HfO2 (space group Pca21), N on O's site next to Zr on Hf's site, charge 0, spin 1/2, on the O site with 3 Hf at a mean 2.10 Å, about C1 symmetry by r2SCAN on HSE06 geometries (remark: the electron may be partly the host's own) → net unpaired spin on all hafnium atoms combined -0.01 electrons, net unpaired spin on all nitrogen atoms combined 0.82 electrons, net unpaired spin on all oxygen atoms combined 0.20 electrons, net unpaired spin on all zirconium atoms combined -0.01 electrons